| compound | symmetry | functional | result | measured |
|---|---|---|---|---|
| Rh6ZnP4 | #187 | DFT (r2SCAN) | mean Bader basin volume (Rh) 14.4 Å³; mean Bader basin volume (Zn) 12.0 Å³; mean Bader basin volume (P) 12.7 Å³ | - |
| Pd6AuBi | #123 | DFT (r2SCAN) | electrons per atom (filled shells, Bi 6p) 2.9; band centre from the Fermi level (filled shells, Bi 6p) -4.53 eV | - |
| Fe9Ti7O24 | #1 | hybrid DFT (HSE06) | sizes of the largest moments within atomic spheres (Fe) 3.96 μB | - |
| Zr2Cu2SnSiAs2 | P-4m2 | DFT (r2SCAN) | interband ε2 (3 eV) 17; interband ε2 (5 eV) 12 | - |
| Sr2YBiCu2O7 | #46 | DFT (r2SCAN) | volume 14 Å³ per atom | - |
| Pb3MnCl8 | #21 | r²SCAN+U+rVV10 | energy above hull 94 meV/atom; density 4.18 g/cm³; formation energy with spin-orbit coupling -1.278 eV/atom | - |
| LiLu2OsO6 | P21/c | DFT (r2SCAN) | mean Bader charge (Li) 0.90 e; mean Bader charge (Lu) 2.22 e; mean Bader charge (Os) 2.26 e; mean Bader charge (O) -1.27 e | - |
| Li3LaSb2 | #164 | r²SCAN shifted to the HSE06 gap | calculated onset above band gap 0.71 eV; onset of direct absorption at 10 per μm 1.39 eV; direct absorption at 589 nm 35 per μm; efficiency of an ideal solar cell 0.5 μm thick by direct absorption 6.8 % | - |
| CsAg2GaF6 | R-3 | DFT (r2SCAN) | field gradient Vzz (Cs) 5.41 ×10²¹ V/m²; field gradient's asymmetry (Cs) 0.00; quadrupole coupling size (Cs) 0.449 MHz; highest NQR line (Cs) 0.096 MHz; field gradient Vzz (Ag) 4.07 ×10²¹ V/m²; field gradient's asymmetry (Ag) 0.00 | - |
| Ta2NiAl | #99 | DFT (r2SCAN) | nearest neighbours (Ni–Al) 2.45 Å; nearest neighbours (Ta–Ni) 2.69 Å; nearest neighbours (Ta–Ta) 2.82 Å | - |
| MgCrP2O7 | #14 | r²SCAN+U | volume 12 Å³ per atom | - |
| BaCaAg | #14 | DFT (r2SCAN) | mean Bader charge (Ba) 0.96 e; mean Bader charge (Ca) 0.80 e; mean Bader charge (Ag) -1.76 e | - |
| ScNb2Ga4 | #139 | DFT (r2SCAN) | mean interband ε2 from 800 to 2500 nm 29 | - |
| SrCo2GeAs | #107 | DFT (r2SCAN) | mean Bader basin volume (Sr) 17.9 Å³; mean Bader basin volume (Co) 13.9 Å³; mean Bader basin volume (Ge) 20.9 Å³; mean Bader basin volume (As) 22.4 Å³ | - |
| Y2AgGe2 | #127 | DFT (r2SCAN) | colour CIELAB (L*) 71; colour CIELAB (a*) 0.00; colour CIELAB (b*) -3; colour CIELAB (C*) 3 | - |
| VC10N2H8F3 | I222 | hybrid DFT (HSE06) | calculated least direct gap 2.82 eV | - |
| CaRhPdP2 | I-4m2 | DFT (r2SCAN) | mean Bader basin volume (Ca) 12.4 Å³; mean Bader basin volume (Rh) 17.4 Å³; mean Bader basin volume (Pd) 16.8 Å³; mean Bader basin volume (P) 16.8 Å³ | - |
| Hf6IrSe2 | P-62m | DFT (r2SCAN) | energy of formation -0.8 eV per atom | - |
| La2AuGe3 | C2/m | DFT (r2SCAN) | energy of formation -0.9 eV per atom | - |
| La2InGe | Amm2 | DFT (r2SCAN) | elastic constant (C11) 106 GPa; elastic constant (C12) 39.0 GPa; elastic constant (C13) 30.9 GPa; elastic constant (C22) 93.3 GPa; elastic constant (C23) 37.9 GPa; elastic constant (C33) 109 GPa | - |
| cubic Laves phase CaAl2 | - | DFT (r2SCAN) | field gradient Vzz (Ca) 0.00 ×10²¹ V/m²; field gradient Vzz (Al) 0.75 ×10²¹ V/m²; field gradient's asymmetry (Al) 0.00; quadrupole coupling size (Al) 2.64 MHz; highest NQR line (Al) 0.793 MHz | - |
| BaInPbH | P3m1 | hybrid DFT (HSE06) | calculated band gap 0.2 eV | - |
| Mn2IrO6 | #58 | hybrid DFT (HSE06) | sizes of the largest moments within atomic spheres (Mn) 2.86 μB; sizes of the largest moments within atomic spheres (Ir) 0.54 μB; sizes of the largest moments within atomic spheres (O) 0.17 μB | - |
| Y2SiO5 | Pnma | r²SCAN shifted to the HSE06 gap | refractive index at 589 nm (along a) 1.85; refractive index at 589 nm (along b) 1.86; refractive index at 589 nm (along c) 1.85 | Y2SiO5 (C2/c): refractive index = 1.785 (single crystal, at 633 nm, printed as n_xy); Y2SiO5 (monoclinic C, C2/c): refractive index = 1.8 (single crystal) |